Calculations on Y2Ga3Al [Fmmm] with r2SCAN yield an EFG V_zz (Al) of 0.69 ×10²¹ V/m², an asymmetry parameter of the electric field gradient at Al of 0.13, an unsigned quadrupole coupling constant (QCC) of Al of 2.46 MHz and an Al NQR frequency ν_NQR (highest line) of 0.736 MHz.
Calculations on C13H15F3N2OS [P21] with r2SCAN+rVV10 yield an unsigned quadrupole coupling constant (QCC) of S of 35.5 MHz and a S NQR frequency ν_NQR (highest line) of 18.6 MHz.
With r2SCAN+U, we obtain for 6H-BaCrO₃ a plasma energy of 0.64 eV, a r.m.s. Fermi speed of 1.08 ×10⁵ m/s, an interconnect figure of merit ρλ of 141 ×10⁻¹⁶ Ω m², a minimum plasma energy ħω_p of 0.49 eV, a Drude plasma energy (maximum over directions) of 0.86 eV and a ρ × λ (best axis) of 84.6 ×10⁻¹⁶ Ω m².
Calculations on Nb₂Se [C2/m] with r2SCAN yield a partial DOS of Nb 4d states at E_F per eV and Nb atom of 0.69 and a partial DOS of Se 4p states at E_F per eV and Se atom of 0.11.